{"compound": "Zn6S5Se", "space_group": "P3m1", "system": "P dopant on a S site (PS) (site 1 of 5), doped with 6.67% phosphorus", "method": "GGA-PBEsol", "calculated energy separation between the highest filled and lowest empty states [eV]": 0.000}
{"compound": "β-FeB", "space_group": "Pnma", "system": "(0 0 1) slab, 6.0 Å thin film", "method": "GGA-PBE", "net magnetization [Bohr magnetons per atom]": 0.91}
{"compound": "4H-Ag", "space_group": "P63/mmc", "system": "Cd substitutional (CdAg) (site 2 of 2), site fraction 1/36", "method": "PET-OMAD-S (machine-learned potential)", "substitution energy [eV]": -0.25}
{"compound": "TaVH", "space_group": "Cm", "system": "(0 1 0) slab, 4.8 Å thin film", "method": "GGA-PBEsol", "workfunction [eV]": 3.69}